DFT results

reaction Al(hfac)(CH3)* → Al(CH3)* + hfac* on Cu(111), hfac: hexafluoroacetylacetonate / r2SCAN+rVV10//rev-vdW-DF2 (remark: the same calculation in rev-vdW-DF2 missed its lab check) / activation barrier relative to the adsorbed reactant 1.57 eV
Ta(NH)Cl* → TaCl* + NH* on the N-terminated ε-TaN(10-11) surface / rev-vdW-DF2 (remark: this method missed its lab check; the saddle has no imaginary mode on a rigid slab) / activation barrier relative to the adsorbed reactant 0.78 eV
the reaction MoO2Cl2* → MoO2Cl* + Cl* on Mo(110) precovered with 10.7 Si per nm², 1.12 nm² cell / r2SCAN+rVV10//rev-vdW-DF2 (remark: the same calculation in rev-vdW-DF2 missed its lab check on clean surfaces' barriers; an adsorbed state may be short-lived) / activation barrier relative to the adsorbed reactant 0.34 eV
CH3CH2OH* → CH2CH2OH* + H* on Rh(111) / RPBE//rev-vdW-DF2 / activation barrier relative to the adsorbed reactant 0.91 eV / transition-state energy referenced to the vapour-phase reactant 0.96 eV